Computed values

Gd2 In1 Ni2 in P4/mbm was studied in HSEsol, where its net magnetic moment equals 2.85 μB per atom.

Within DFT (r2SCAN), Fe3 Ni12 Pd1 in P4/mmm is found to have a transverse speed of sound in a polycrystal of 3.282 km/s and an elastic Debye temperature of 489.6 K.